NiGa<sub>4</sub> (space group P3<sub>1</sub>21) was studied in DFT-HSE06, where its average volume per atom equals 16.1 Å3/atom.